Calculated properties

At the r2SCAN+U+rVV10 level, GeO₇W₂ in C2/c shows a mean atomic volume of 10.8 Å³/atom.